First-principles data

[DFT-PBEsol] h-boron nitride, defect pair of a N-on-B antisite defect and substitutional O on the N site (N_B–O_N), at the experimental lattice constant, q = 0, point group Cs: mean separation of the defect's oxygen atom from 2 neighbouring boron atoms = 1.384 Å, ⟨d(N–N)⟩ over 2 N neighbors of the defect N = 1.394 Å